DFT results

amorphous SiO2 with 4.1 OH per nm², reaction O-[C2H6ClSi]* + HfCl4 → O-HfCl3* + [C2H6ClSi]Cl at a full inhibitor layer of dichlorodimethylsilane (bound by SiMe2Cl2 + H* → SiC2H6Cl* + HCl; 2.8 per nm²), less one molecule per cell,, 1.45 nm² cell by ωB97M-V//r2SCAN+rVV10 (remark: not checked against measurements; one patch of a glass that a learned potential made; the slab has a lower form) -> transition-state energy (relative to the separated reactants) 1.13 eV, activation barrier (from the adsorbed state) 2.15 eV, reaction energy (from the separated reactants to the adsorbed products) -0.10 eV, reaction energy (from the separated reactants to the separated products) -0.18 eV